r2SCAN+U run on Sr3Cr10O16 [P21/m] finished: mass per unit volume = 5.40 g/cm3, ΔE vs. competing phases = 139 meV per atom
r²SCAN run on orthorhombic Sm7Cd6Si2 [Cmmm] finished: mass per unit volume = 7.57 g/cm3, ΔE vs. competing phases = 38 meV per atom, density of states at the Fermi level = 0.78 per eV per atom
r²SCAN run on hexagonal ScMnBi2 [P-6m2] finished: mass per unit volume = 8.30 g/cm3, ΔE vs. competing phases = 31 meV per atom, crystal binding energy relative to isolated atoms = 3.37 eV/atom, density of states at the Fermi level = 0.32 per eV per atom
r2SCAN+U run on K2Fe4O7 [P-31m] finished: mass per unit volume = 4.26 g/cm3, ΔE vs. competing phases = -8 meV per atom
r²SCAN run on orthorhombic ReRhSi [Pnma] finished: mass per unit volume = 13.06 g/cm3, ΔE vs. competing phases = 183 meV per atom, crystal binding energy relative to isolated atoms = 6.26 eV/atom, density of states at the Fermi level = 0.38 per eV per atom
r²SCAN run on orthorhombic Ag2CuAsS4 [Pmn2_1] finished: mass per unit volume = 4.79 g/cm3, ΔE vs. competing phases = 26 meV per atom, crystal binding energy relative to isolated atoms = 3.21 eV/atom
r2SCAN+U run on RbFe(O2)(S2O6) [P2/m] finished: mass per unit volume = 3.10 g/cm3, ΔE vs. competing phases = 440 meV per atom
r²SCAN run on tetragonal Si3P4 [I-42m], no spin finished: mass per unit volume = 2.59 g/cm3, crystal binding energy relative to isolated atoms = 4.09 eV/atom